| formula | symmetry | method | theoretical E$_{g}$ [eV] |
|---|---|---|---|
| TaAgSe$_{2}$ | P6$_{3}$mc, hexagonal | HSE06 | 0.00 |